Simulation summary

| compound | space group | system | theory | remark | calculated band gap [eV] |
|---|---|---|---|---|---|
| monoclinic Hf₂Ti₂Se₅Te₃ | Pm | - | HSE06+D3(BJ) | - | 0.00 |
| orthorhombic BeHg₂Te₃(100) | Cmc2₁ | 19.6 Å thick layer | GAM | - | 0.89 |
| monoclinic RhNbO₄(001) | P2/c | 10.2 Å thick layer | vdW-DF-cx | - | 0.17 |
| monoclinic SnGeBi₄Se₈ | Cm | - | HSE06+D3(BJ) | - | 0.21 |
| hexagonal Sc₂Ni₃Si(101̄0) | P6₃/mmc | 8.6 Å thick layer | HSE12 | - | 0.00 |
| rhombohedral TaSe₂H | R3m | - | HSE06+D3 | - | 2.37 |
| tetragonal CaZn₂GaSi(100) | I4̄m2 | 8.0 Å thick layer | r2SCAN+SOC | - | 0.00 |
| Rb2Au2SeTe | Amm2 | (010) surface, 14.0 Å film | HSEsol | doubtful: the cells may differ in a second way, such as a distortion that only some of them made, so their differences needn't come from the stated change | 2.50 |